DFT results

Zn4TeSe3 [P-43m]; r2SCAN meta-GGA; Fröhlich polaron coupling constant α_e of conduction-band electrons: 0.352; Fröhlich polaron binding energy for electrons: 10.3 meV; Fröhlich polaron mass for electrons: 0.135 m_e; hole Fröhlich coupling constant α: 0.76; large-polaron binding energy E_p (holes): 22.5 meV; Fröhlich polaron mass for holes: 0.746 m_e
CrZn5 [#65]; r²SCAN, quasi-harmonic to first order; r²SCAN orientation-averaged coefficient of linear thermal expansion at room temperature: 21.4 10⁻⁶/K; average Grüneisen parameter at room temperature (r2SCAN): 2.06; thermal pressure coefficient αK_T at room temperature calculated with r²SCAN: 5.80 MPa/K
InGaTe3 [#9]; evGW0; theoretical energy band gap: 1.73 eV
strontium dialuminate [#15]; r2SCAN meta-GGA; electronic dielectric constant: 2.66; min ω_opt(Γ): 100 cm-1; top of the phonon spectrum at Γ with the LO–TO correction applied: 1016 cm-1